optB88-vdW gives MgLaCu₂ [Fm3̄m] (+2.4% equibiaxial strain in (111)) (remark: doubtful: the result may have an error that comes from the set-up or the analysis) a frequency of the lowest Γ-point optical mode (negative values denote imaginary frequencies) of 70.17 cm⁻¹. r2SCAN meta-GGA gives KIO₃ [P6₃] a frequency of the lowest Γ-point optical mode (negative values denote imaginary frequencies) of 37.07 cm⁻¹. DFT (PBEsol) predicts that TiRuZnSn [I4̄m2] has a frequency of the lowest Γ-point optical mode (negative values denote imaginary frequencies) of 128.4 cm⁻¹. HSE06+D3 gives O [P4₂/mnm] (under an applied pressure of 3 GPa) (remark: doubtful: two programs disagree under rVV10) a frequency of the lowest Γ-point optical mode (negative values denote imaginary frequencies) of 40.81 cm⁻¹. Tersoff (force field) gives ordered Ge₀.₃Si₀.₇ [Imm2] (+0.5% [010] uniaxial strain) a frequency of the lowest Γ-point optical mode (negative values denote imaginary frequencies) of 104.1 cm⁻¹. MACE-MPA-0 (machine-learned potential) predicts that FeAl₃ [P4₂/mnm] (constrained to the FeIn₃ lattice) has a frequency of the lowest Γ-point optical mode (negative values denote imaginary frequencies) of 47.16 cm⁻¹. r2SCAN meta-GGA gives ordered In₀.₄Al₀.₆As₀.₂Sb₀.₈ [R3m] a frequency of the lowest Γ-point optical mode (negative values denote imaginary frequencies) of 30.00 cm⁻¹. HSE12 gives ZnSiAs2 [R3m] (at 6 GPa) a frequency of the lowest Γ-point optical mode (negative values denote imaginary frequencies) of 59.35 cm⁻¹.